Calculated properties

NbSe<sub>4</sub>Ta [C2/m] by r2SCAN+rVV10 → plasma frequency 4.09 eV, rms Fermi velocity 5.01 ×10⁵ m/s, resistivity times mean free path 15.5 ×10⁻¹⁶ Ω m², lowest plasma frequency 2.30 eV, highest plasma frequency 4.84 eV, resistivity times mean free path along best axis 11.8 ×10⁻¹⁶ Ω m²